- clean Ru(0001) surface, C atom (bonded to 2 H, C and I) of intact adsorbed EtI, coverage 0.99 per nm²: r2SCAN ΔSCF on r2SCAN+rVV10 geometries (remark: not checked against measurements; at best metastable, as a reacted form is lower) core-level C 1s binding-energy shift (relative to C bonded to 2 H, C and I in gaseous EtI, after adding the adsorbate-free surface's work function) -2.68 eV, initial-state part of the C 1s shift (relative to C bonded to 2 H, C and I in gaseous EtI, after adding the adsorbate-free surface's work function) 0.92 eV, final-state (screening) part of the C 1s shift (relative to C bonded to 2 H, C and I in gaseous EtI, after adding the adsorbate-free surface's work function) -3.60 eV